Computed values

r2SCAN meta-GGA run on InGaZnO₄ with an amorphous structure, In atom (bonded to 5 O; 2.68 Å from the defect) at an O vacancy holding two H (charge +2; as one H on metal and a hydroxyl; the missing O was bonded to 3 In; nearest metals In at 2.0 Å, In at 2.1 Å, In at 2.3 Å, Zn at 3.1 Å and In at 3.2 Å) (remark: not checked against measurements; a learned potential made the glass; without the cell's charged background, about 0.2 eV higher per unit of positive charge; with the core hole its sign may differ) finished: initial-state In 1s core-level shift (CLS) from the mean In binding energy in the defect-free film = 0.07 eV, defect-induced initial-state shift in the In 1s binding energy of the same atom = 0.24 eV
DLPNO-CCSD(T)/CBS//B3LYP-D4 plus ωB97M-V/SMD solvation run on aqueous cleavage of the Si-Si bond of SiH2(OH)-SiH2PH2 (a cluster model of phosphorus-doped silicon) by F⁻, associative pathway, 3 additional explicit waters, etchant concentration 1 mol/L (remark: this method missed its lab check) finished: product-complex free energy at 25 °C, referenced to the free reactants = -59.7 kJ/mol